GaN (gallium mononitride), As incorporated on the N sublattice (As_N), charge 0, atom: Ga with 3 N at 1.94 Å and 1 As at 2.25 Å, 2.3 Å from the defect; HSE06 ΔSCF on r2SCAN geometries (remark: such values missed their lab check, which had only other elements); binding-energy shift of the Ga 2p photoemission peak from its position in the defect-free material: -0.14 eV
hydrogen interstitial in melt-quenched amorphous InGaZnO4 (3 K/ps), 168-atom supercell, sample 3, EF at the CBM, referenced to ½H2; DD-PBE0 (remark: a learned potential made the glass; the activation energy is too high, to judge by measurements); sum of the lowest formation energy and the long-range migration barrier, charge +1: 0.68 eV
Mo atom at the [1-210]-axis symmetric tilt grain boundary on the (10-12) plane of hcp Ru, replacing ruthenium 1.9 Å from the grain-boundary plane, one solute atom for every 0.69 nm²; r²SCAN (remark: this method missed its lab check); segregation energy from substitutional solution in bulk ruthenium (negative when the solute is bound): -0.09 eV
tetragonal (P42/nmc) ZrO2:Sb with Sb at a cation-site fraction of 6.25% and compensating V_O at an O-site fraction of 1.56%, stress-free, Zr30Sb2O63 SQS supercell, one configuration; r²SCAN (remark: not checked against measurements); pseudocubic short-axis length: 5.108 Å; second-longest pseudocubic lattice parameter: 5.123 Å; longest pseudocubic lattice parameter: 5.249 Å
Si2H6/MoSi2(110) (tetragonal phase, Mo/Si-terminated); rev-vdW-DF2 (remark: an adsorbate has partly split); shortest bond from adsorbate Si to surface Si: 2.50 Å; d(Si_ads–Mo_surf), shortest: 2.52 Å; d(H_ads–Mo_surf), shortest: 1.80 Å; maximum Si-H bond length within the adsorbate: 1.77 Å; d(Si–Si) in the adsorbate: 2.69 Å
SiCl2I* dissociation to SiCl2* + I* over Si-terminated TiSi(210) (lattice constants b < c < a); rev-vdW-DF2; TS Si···I distance (bond cleavage): 3.27 Å; magnitude of the imaginary frequency at the transition state in the rigid-slab approximation: 54 1/cm; Bader charge on the adsorbate in the transition state (net): -0.82 e; ΔE_ZPE‡ for the forward reaction: -0.01 eV
corundum-type gallium sesquioxide, P incorporated on the Ga sublattice (P_Ga); r²SCAN (remark: this charge state isn't settled); Bader charge on P for defect charge state q = +2: 3.68 e; Bader charge on P for defect charge state q = 0: 2.26 e
C2H2 adsorbed on Si-terminated tetragonal WSi2(112); rev-vdW-DF2; d(C_ads–Si_surf), shortest: 1.84 Å; d(C_ads–W_surf), shortest: 2.33 Å; maximum C-H bond length within the adsorbate: 1.11 Å; d(C–C) in the adsorbate: 1.44 Å
clean W(110), reaction H2 → H* + H*, surface cell area 1.13 nm², p = 10 Pa; transition-state theory on optB88-vdW//r2SCAN+rVV10 (remark: r2SCAN+rVV10 missed its lab check on barriers); log10(k_rev/s⁻¹) at 250 °C: 4.1; log10 of the reaction probability at 250 °C: 0.0
elementary step Al(C2H5)Br* → Al(C2H5)* + Br* on the Al-terminated (110) surface of γ-TiAl; harmonic transition-state theory on r2SCAN+rVV10//rev-vdW-DF2 (remark: the same calculation in rev-vdW-DF2 missed its lab check on barriers; the slab's lower magnetic state isn't used); log10 of the forward rate coefficient in s⁻¹ at 200 °C: 11.0; log10 of the forward rate coefficient in s⁻¹ at 300 °C: 11.2; log10 of the forward rate coefficient in s⁻¹ at 400 °C: 11.4; log10 of the reverse rate constant in s⁻¹ at 300 °C, per site at unit coverages: 11.9
reaction iPr-dad* → CH3CH(CH3)NCHCNCH(CH3)CH3* + H* on Si-terminated CoSi2(111), iPr-dad: 1,4-diisopropyl-1,4-diazabutadiene; rev-vdW-DF2 (remark: not checked against measurements); ΔEr (each adsorbed species calculated separately): -0.13 eV
clean Ir(111), reaction MoF6 → MoF5* + F* (dissociative adsorption), 1.02 nm² slab cell; transition-state theory on r2SCAN+rVV10 (remark: this method missed its lab check on barriers; a lower path may exist; other bonds change too); lg(k/s⁻¹), adsorbed state → TS, at 100 °C: 5.6; lg(k/s⁻¹), adsorbed state → TS, at 200 °C: 6.8; lg(k/s⁻¹), adsorbed state → TS, at 300 °C: 7.7; lg(k/s⁻¹), adsorbed state → TS, at 400 °C: 8.2
Zr5Sb3P [P63/mcm], r2SCAN structure; r2SCAN+SOC + Boltzmann transport with a constant mean free path (remark: the same calculation in r2SCAN missed its lab check); normal Hall coefficient at 295 K (low field along a, negative for n-type conduction): -3.24 ×10⁻¹⁰ m³/C; ordinary weak-field Hall coefficient at 295 K with the field along the c axis (negative for electron-like carriers): -12.0 ×10⁻¹⁰ m³/C; ordinary Hall coefficient R0 in the weak-field limit at 295 K, averaged over directions (negative for electron-like carriers): -6.17 ×10⁻¹⁰ m³/C
an O vacancy in amorphous In-Ga oxide (In:Ga = 1:1), 180-atom sample no. 8, Fermi level at the conduction band minimum, against ½O2; HISS (remark: a learned potential made the glass; not checked against measurements); lowest defect formation energy over all sites, charge state 0: 2.80 eV
surface reaction SiI3N(C(CH3)(NCH3))(CH3)(ads) → Me-amd(ads) + SiI3(ads) on RhSi(011) (MnP structure, Si termination, b < a < c), Me-amd: N,N'-dimethylacetamidinate; harmonic transition-state theory on r2SCAN+rVV10//rev-vdW-DF2 (remark: the same calculation in rev-vdW-DF2 missed its lab check on barriers; a lower, chelated state may have been missed; only an estimate, as no saddle converged; a reactant or product has no intact minimum; further bonds break past the saddle); log10 of the forward rate coefficient in s⁻¹ at 200 °C: 5.7; log10 of the forward rate coefficient in s⁻¹ at 300 °C: 7.1; log10 of the forward rate coefficient in s⁻¹ at 400 °C: 8.1
gaseous GeMe3I, name: iodotrimethylgermane; B2GP-PLYP-D3(BJ)//ωB97X-D3(BJ) (remark: not checked against measurements; probably a little low, as the bonds to iodine come out too short); vertical detachment energy of the anion (weakly bound fragments): 3.30 eV